With r2SCAN meta-GGA, we obtain for a Zn atom (bonded to 4 O; 2.65 Å from the defect) at interstitial H (charge -1; as a hydroxyl; nearest metals Ga at 2.4 Å, Zn at 2.5 Å, Ga at 2.6 Å, Zn at 2.6 Å and Zn at 3.0 Å) in amorphous InGaZnO4 with a low mass density of 5.24 g cm⁻³ (remark: such values missed their lab check; a learned potential made the glass; metals trap two of the electrons, and in HSE06 such forms are almost never as stable as charge +1; includes a lasting rearrangement of the glass) a nuclear quadrupole coupling constant C_Q of ⁶⁷Zn of -23.8 MHz and an EFG asymmetry parameter η of 0.53.